First-principles data

| crystal | symmetry | system | method | remark | substitutional energy [eV] |
|---|---|---|---|---|---|
| CuAuSr2 | P21/m | Na_{Sr} (next to 3 Au and 4 Cu), 1/16 substitution | r²SCAN+SOC | doubtful: it includes the strain energy of another functional's geometry | 0.69 |
| Nb2HfC3 | P-3m1 | Mo_{Nb}, 1/8 substitution | DFT-PBEsol | - | 1.38 |